Computed values

We ran ωB97M-V/SMD//B3LYP-D4 on HF2⁻-mediated scission of the Si–Sb bond in SiF3–SbH2 in water (Si:Sb cluster model) (3 additional explicit water molecules, 1 M etchant, associative mechanism) (remark: this method missed its lab check) and found that its Gibbs free energy barrier at 25 °C (largest rise from the reactants or any preceding minimum) is 25.4 kJ mol⁻¹, its log10 of the reaction rate per bond in 1/s from the Eyring equation at 25 °C with 1 M etchant is 8.3 and its log10 of the bimolecular Eyring rate constant per bond (L mol⁻¹ s⁻¹, 25 °C, dilute limit) is 8.3.
When the aqueous cleavage of the Ta-O bond of TaO(OH)2-OTaO(OH)2 (a cluster model of Ta2O5) by HO2⁻ (keeping its O-O bond) (3 further explicit waters, etchant at 1 mol/L, a path on which the metal first binds the new group) is calculated with LC-ωPBE-D3(BJ)/SMD//B3LYP-D4 (remark: this method missed its lab check; the metal has fewer neighbors than in many solids, so may react far more easily than its film; the metal may hold too few waters; ωB97M-V's barriers on metals are below measured ones; forms with a further bridge, which can be much lower, were left out), the Gibbs free energy barrier at 25 °C (largest rise from the reactants or any preceding minimum) is 68.1 kJ mol⁻¹ and the log10 of the reaction rate per bond in 1/s from the Eyring equation at 25 °C with 1 M etchant is 0.9.
When the aqueous cleavage of the Si-O bond of SiF3-OAl(OH)3⁻ (a cluster model of a silicate of Al) by F⁻ (3 further explicit waters, etchant at 1 mol/L, associative path) is calculated with PBE0-D3(BJ)/SMD//B3LYP-D4 (remark: this method missed its lab check; continuum solvation is poor at so high a charge; the metal has fewer neighbors than in many solids, so may react far more easily than its film; the metal may hold too few waters; forms with a further bridge, which can be much lower, were left out), the Gibbs free energy barrier at 25 °C (largest rise from the reactants or any preceding minimum) is 51.1 kJ mol⁻¹ and the log10 of the reaction rate per bond in 1/s from the Eyring equation at 25 °C with 1 M etchant is 3.8.
We ran LC-ωPBE-D3(BJ)/SMD//B3LYP-D4 on the hydrolysis of the Si-Si bond in SiF3-Si(OH)3 (a cluster model of silicon) in aqueous solution (in neat water with 3 additional explicit waters, associative route) (remark: this method missed its lab check) and found that its Gibbs free energy barrier at 25 °C (largest rise from the reactants or any preceding minimum) is 108.5 kJ mol⁻¹ and its log10 of the Eyring rate constant per bond (s⁻¹) in pure water at 25 °C is -6.2.
We ran LC-ωPBE-D3(BJ)/SMD//B3LYP-D4 on the combined attack of HF and H3O⁺ on an InCl2(H2O)-OIn(OH)2(H2O) cluster representing In2O3 with In–O bond rupture in aqueous medium (explicit solvation by 3 further H2O, 1 mol/L etchant with its constituents already together, a pathway other than the lowest identified, initiated by coordination of the new group to the metal) (remark: this method missed its lab check; rough, as a constrained structure stands in for a saddle; a structure keeps a stray imaginary mode; the metal has fewer neighbors than in many solids, so may react far more easily than its film; the metal may hold too few waters; ωB97M-V's barriers on metals are below measured ones; forms with a further bridge, which can be much lower, were left out) and found that its Gibbs free energy barrier at 25 °C (largest rise from the reactants or any preceding minimum) is 46.6 kJ mol⁻¹.
We ran LC-ωPBE-D3(BJ)/SMD//B3LYP-D4 on the aqueous cleavage of the Si-O bond of Si(OSiH3)3-OH (a cluster model of SiO2) by water (helped by HF) (3 further explicit waters, etchant at 1 mol/L, an alternative to the lowest path found, associative path) (remark: this method missed its lab check) and found that its Gibbs free energy barrier at 25 °C (largest rise from the reactants or any preceding minimum) is 82.6 kJ mol⁻¹.
When Ga-O bond breaking by H3PO4(aq) in Ga2O3 modeled as a Ga(OH)F(H2O)-OGa(OH)2(H2O) cluster (plus 3 explicit H2O, etchant conc. 1 M, route beginning with attachment of the incoming group to the metal) is calculated with LC-ωPBE-D3(BJ)/SMD//B3LYP-D4 (remark: this method missed its lab check; the metal has fewer neighbors than in many solids, so may react far more easily than its film; the metal may hold too few waters; ωB97M-V's barriers on metals are below measured ones; forms with a further bridge, which can be much lower, were left out), the Gibbs free energy barrier at 25 °C (largest rise from the reactants or any preceding minimum) is 53.4 kJ mol⁻¹ and the log10 of the reaction rate per bond in 1/s from the Eyring equation at 25 °C with 1 M etchant is 3.4.
We ran ωB97M-V/C-PCM//B3LYP-D4 on the aqueous cleavage of the In-N bond of InF2(H2O)-NHIn(OH)2(H2O) (a cluster model of InN) by HF2⁻ (3 further explicit waters, etchant at 1 mol/L, an alternative to the lowest path found, a path on which the metal first binds the new group) (remark: this method missed its lab check; the metal has fewer neighbors than in many solids, so may react far more easily than its film; the metal may hold too few waters; ωB97M-V's barriers on metals are below measured ones; forms with a further bridge, which can be much lower, were left out) and found that its Gibbs free energy barrier at 25 °C (largest rise from the reactants or any preceding minimum) is 83.0 kJ mol⁻¹.
When the aqueous oxidation of the Si-H bond of SiH2(GeH3)-H (a SiGe cluster model) by H2O2 with HF (multi-step oxidation pathway, 3 extra explicit waters, 1 mol L⁻¹ pre-associated etchant) is calculated with LC-ωPBE-D3(BJ)/SMD//B3LYP-D4 (remark: this method missed its lab check), the Gibbs free energy barrier at 25 °C (largest rise from the reactants or any preceding minimum) is 160.1 kJ mol⁻¹ and the per-bond log10 TST rate (rate in s⁻¹) for 1 M preassociated etchant at T = 25 °C is -15.2.
When Si-H bond oxidation by H2O2 together with HF in water, with the Si(SiH3)2(OH)-H cluster representing silicon (microsolvated with 3 more H2O, 1 mol/L etchant, pre-formed etchant complex, alternative route, oxidation in several steps) is calculated with ωB97M-V/SMD//B3LYP-D4 (remark: this method missed its lab check), the Gibbs free energy barrier at 25 °C (largest rise from the reactants or any preceding minimum) is 118.4 kJ mol⁻¹.
When aqueous Si-O bond rupture in the Si(NH2)3-OSiH3 cluster model of Si oxynitride with H2F3⁻ as the etching species (3 additional explicit waters, etchant concentration 1 mol/L, associative mechanism, alternative to the lowest-energy path located) is calculated with r2SCAN-D4/SMD//B3LYP-D4 (remark: this method missed its lab check), the Gibbs free energy barrier at 25 °C (largest rise from the reactants or any preceding minimum) is 84.7 kJ mol⁻¹.
When the aqueous cleavage of the Si-Si bond of Si(SiH3)F2-SiH3 (a cluster model of silicon) by OH⁻ (6 further explicit waters, etchant at 1 mol/L, associative path) is calculated with r2SCAN-D4/SMD//B3LYP-D4 (remark: this method missed its lab check; the vibrations don't confirm a saddle), the Gibbs free energy barrier at 25 °C (largest rise from the reactants or any preceding minimum) is 39.3 kJ mol⁻¹ and the log10 of the reaction rate per bond in 1/s from the Eyring equation at 25 °C with 1 M etchant is 5.9.